r2SCAN+D3(BJ) predicts that a sheet of Te2Se [P63mc] (1 layer) has a cleavage energy of 0.4 J/m2.
rVV10 gives a freestanding sheet of YHBrI [P-3m1] (2 ML) a cleavage energy of 0.3 J/m2.
HSE06+D3 predicts that a sheet of In5GaTeSe5 [Cm] (2 layers) has a cleavage energy of 0.2 J/m2.
LDA predicts that a freestanding sheet of tin monoselenide [P2_1/m] (1 monolayer) (remark: doubtful: the cells may differ in a second way, such as a distortion that only some of them made, so their differences needn't come from the stated change) has a cleavage energy of 0.4 J/m2.
r2SCAN+rVV10 predicts that a freestanding sheet of Ca2CdI6 [P-31m] (2 ML) has a cleavage energy of 0.2 J/m2.
optPBE-vdW predicts that a freestanding sheet of TeSe2 [R-3m] (2 ML) has a cleavage energy of 0.3 J/m2.
r2SCAN+D3(BJ) gives a freestanding sheet of tantalum diselenide [R-3m] (2 ML) a cleavage energy of 0.5 J/m2.
rVV10 gives a sheet of As2Se3 [P-3m1] (2 layers) a cleavage energy of 0.4 J/m2.
LDA predicts that a freestanding sheet of HRhS2 [Pmn2_1] (3 ML) has a cleavage energy of 0.4 J/m2.
rVV10 predicts that a sheet of Sn2PtS4Se2 [Cm] (1 layer) has a cleavage energy of 0.4 J/m2.
HSE06+D3 gives a freestanding sheet of SbSeCl [R-3m] (3 ML) a cleavage energy of 0.2 J/m2.
SevenNet-l3i5+D3(BJ) (machine-learned potential) predicts that a sheet of SrBi2O4 [R-3m] (1 layer) has a cleavage energy of 0.4 J/m2.